HISS predicts that missing O atom near the interface of amorphous Al2O3 with amorphous InGaZnO4 (1.6 Å into the a-InGaZnO4 from interface 2) (remark: one site in one model; the glass itself may hold the carrier; includes a wider rearrangement of the stack; a lower structure may be missing; the same calculation in HSE06 missed its lab check) has an ε(+2/0) − E_VBM, a-InGaZnO4 of 3.37 eV. HSE06 gives near-interfacial V_O defect with one S atom added, a-SiO2 on a-InGaZnO4, model #2 (0.4 Å into the a-SiO2 from interface 1) (remark: one site in one model; a metastable level; includes a wider rearrangement of the stack; this method missed its lab check) an ε(+3/+2) − E_VBM, a-InGaZnO4 of 1.17 eV, an ε(+2/+1) − E_VBM, a-InGaZnO4 of 1.47 eV and an ε(+1/0) − E_VBM, a-InGaZnO4 of 0.76 eV.